First-principles data

LDA run on ordered Al₀.₈Ga₀.₂N in R3̄m finished: conduction-band effective mass = 0.45 mₑ
LDA run on InSc₃YN₅ in Cm, [010] axis strained by +3.6%, remaining dimensions unchanged finished: conduction-band effective mass = 0.41 mₑ
r2SCAN+D4 run on 6H-SiC in P63mc, +2.4% biaxial strain in the (11-20) plane finished: conduction-band effective mass = 0.49 mₑ; vs observed: unstrained SiC (6H, P63mc): electron mass = 0.69 m_e
PBE run on MgBeO₂ in P3m1 finished: conduction-band effective mass = 0.55 mₑ